First-principles data

| crystal | symmetry | theory | remark | result |
|---|---|---|---|---|
| TiNiCuAl | #216 | MACE-MPA-0 (machine-learned potential) | without LO-TO splitting | highest phonon wavenumber at q = 0 (without LO–TO splitting) 283 1/cm |
| Si₇C | #6 | PBEsol | - | average volume per atom 17 Å³ per atom |